According to TASK, cubic In4SbBi3 (No. 215) has a calculated band gap of 0.00 eV.